Q: What does HSE06 give for a Sr(Mg) center in wolframite-type magnesium wolframate (12.5% Sr doping)?
A: The lattice constant a is 4.784 Å, the b lattice parameter is 5.737 Å, the cell parameter along the c axis is 4.967 Å, the ⟨d⟩ from the doped site to its 6 NNs is 2.371 Å and the relative change in volume per atom is 3.931 %.

Q: What does r²SCAN give for tetragonal HfPd4Au4 [I4/mmm, tetragonal]?
A: The lattice constant a is 8.725 Å, the cell parameter along the c axis is 3.899 Å, the mass density is 15.58 g/cc, the mean nearest-neighbour (NN) spacing is 2.797 Å and the shortest interatomic distance is 2.782 Å.

Q: What does r²SCAN give for Nb2Pd [Fmmm]?
A: The lattice constant a is 3.602 Å, the b lattice parameter is 4.278 Å and the cell parameter along the c axis is 13.07 Å.

Q: What does r²SCAN give for an Ag(Mg) center in cubic MgLaCuZn [F-43m, cubic] (substituted fraction x = 1/8)?
A: The lattice constant a is 6.948 Å, the ⟨d⟩ from the doped site to its 8 NNs is 3.023 Å and the relative change in volume per atom is -0.617 %.

Task: estimate the r²SCAN result for a Mn(V) center in rhombohedral TiVO3 [R3c, rhombohedral] (substituted fraction x = 1/8).
Answer: lattice constant a 5.053 Å, cell parameter along the c axis 14.01 Å, ⟨d⟩ from the doped site to its 6 NNs 2.132 Å and relative change in volume per atom 0.517 %

Q: What does r²SCAN give for monoclinic InGa3As3Sb [Pm, monoclinic]?
A: The lattice constant a is 6.863 Å, the b lattice parameter is 4.151 Å and the cell parameter along the c axis is 7.220 Å.

Q: What does r²SCAN give for orthorhombic Ni6Cu7Al [Amm2, orthorhombic]?
A: The lattice constant a is 4.112 Å, the b lattice parameter is 2.546 Å and the cell parameter along the c axis is 29.76 Å.

Q: What does r²SCAN give for tetragonal MgSc2CSb [P4/mmm, tetragonal]?
A: The lattice constant a is 4.562 Å and the cell parameter along the c axis is 4.345 Å.

Task: estimate the r²SCAN result for monoclinic Ge2Si5C [Cm, monoclinic].
Answer: lattice constant a 9.259 Å, b lattice parameter 3.671 Å and cell parameter along the c axis 8.895 Å

Task: estimate the r²SCAN result for an Al(Si) center (site 1 of 2) in trigonal Ta2MoSi2C5 [P3m1, trigonal] (substituted fraction x = 1/8).
Answer: lattice constant a 3.236 Å, cell parameter along the c axis 13.69 Å, ⟨d⟩ from the doped site to its 4 NNs 2.035 Å and relative change in volume per atom 0.588 %

Q: What does r²SCAN give for an Ag(Cu) center (site 3 of 5) in tetragonal Pt7Cu5 [P4mm, tetragonal] (5% Ag doping)?
A: The lattice constant a is 2.754 Å, the cell parameter along the c axis is 21.96 Å, the ⟨d⟩ from the doped site to its 12 NNs is 2.736 Å and the relative change in volume per atom is 0.973 %.

Task: estimate the r²SCAN result for Te substituting for Br in SrCoO2Br [Cmcm] (1 in 6).
Answer: lattice constant a 5.678 Å, b lattice parameter 12.77 Å, cell parameter along the c axis 5.340 Å, ⟨d⟩ from the doped site to its 5 NNs 3.137 Å and relative change in volume per atom 0.130 %

Q: What does r²SCAN+D3(BJ) give for a Sb(Nb) center in 1T-niobium(IV) sulfide (substituted fraction x = 1/9)?
A: The lattice constant a is 3.428 Å, the cell parameter along the c axis is 5.838 Å, the ⟨d⟩ from the doped site to its 6 NNs is 2.518 Å and the relative change in volume per atom is 2.779 %.

Q: What does r²SCAN give for K substituting for Ba in BaZrSiO5 [C2/c] (1 in 4)?
A: The lattice constant a is 7.025 Å, the b lattice parameter is 9.403 Å, the cell parameter along the c axis is 7.604 Å, the ⟨d⟩ from the doped site to its 7 NNs is 2.730 Å and the relative change in volume per atom is -0.062 %.

Q: What does HSE06 give for beta-CuCNS [R3m, rhombohedral]?
A: The lattice constant a is 3.891 Å and the cell parameter along the c axis is 16.42 Å.
Experimentally, CuCNS (R3m) has a = 3.856, c = 16.453 Å (β, 3R, single crystal, X-ray diffraction).

Q: What does GGA-PBEsol give for an Y(Pu) center in tetragonal PuGe3 [P4/mmm, tetragonal] (substituted fraction x = 1/8)?
A: The lattice constant a is 4.199 Å, the cell parameter along the c axis is 4.148 Å, the ⟨d⟩ from the doped site to its 12 NNs is 2.978 Å and the relative change in volume per atom is 0.643 %.

Task: estimate the r²SCAN result for chalcopyrite cadmium germanium diphosphide [I-42d, tetragonal].
Answer: lattice constant a 5.760 Å and cell parameter along the c axis 10.83 Å
When it is measured, a = 5.74 Å.

Q: What does r²SCAN give for a Fe(Pt) center (site 1 of 2) in a sheet of TiSnPt2Se8 (substituted fraction x = 1/6)?
A: The lattice constant a is 3.697 Å, the b lattice parameter is 12.56 Å, the thickness between the outermost atoms is 3.190 Å, the ⟨d⟩ from the doped site to its 6 NNs is 2.444 Å and the per-atom area change ΔA/A_0 is -0.402 %.

Task: estimate the GGA-PBEsol result for a S(Cl) center in rhombohedral RbNbCl6 [R-3m, rhombohedral] (substituted fraction x = 1/24).
Answer: lattice constant a 9.563 Å, cell parameter along the c axis 8.654 Å, mean nearest-neighbor distance d_NN of the dopant site 2.327 Å and relative change in volume per atom -0.939 %

Task: estimate the r²SCAN result for ScIn2AlN4 [R-3m].
Answer: lattice constant a 3.174 Å and cell parameter along the c axis 31.04 Å

Task: estimate the GGA-PBEsol result for tetragonal Pt5Zn4Ga [P4/mmm, tetragonal].
Answer: lattice constant a 2.834 Å, cell parameter along the c axis 17.52 Å, mass density 15.41 g/cc, mean nearest-neighbour (NN) spacing 2.646 Å and shortest interatomic distance 2.642 Å

Q: What does r²SCAN give for a Pb(Mg) center in rhombohedral BaCa2Mg2Sn2 [R-3m, rhombohedral] (substituted fraction x = 1/8)?
A: The lattice constant a is 5.138 Å, the cell parameter along the c axis is 28.95 Å, the ⟨d⟩ from the doped site to its 6 NNs is 3.194 Å and the relative change in volume per atom is 1.252 %.

Q: What does GGA-PBEsol give for Ag2Cu3In [P3m1]?
A: The lattice constant a is 2.856 Å and the cell parameter along the c axis is 25.81 Å.

Q: What does GGA-PBEsol give for triclinic In4Ga3As2Sb5 [P1, triclinic]?
A: The lattice constant a is 4.012 Å, the b lattice parameter is 9.047 Å and the cell parameter along the c axis is 10.31 Å.